Compound & Space group & System & Functional & Electron affinity [eV] \\
\hline
Tl$_{2}$SeI$_{4}$ & I4/mmm & (101) facet, 17.6 Å film & GGA-PBEsol & 4.10 \\
chalcopyrite CdSiSb$_{2}$ & - & (110) facet, 6.7 Å film & TASK & 4.46 \\
TiSiC2 & P-4m2 & (100) surface, 11.1 Å film & MS-PBEl & 3.69 \\
SrNiF$_{4}$ & - & thin film exposing the (010) face, about 7 Å thick (on the ordered crystal's own axes), with Br for the outermost F & HSE & 3.85 \\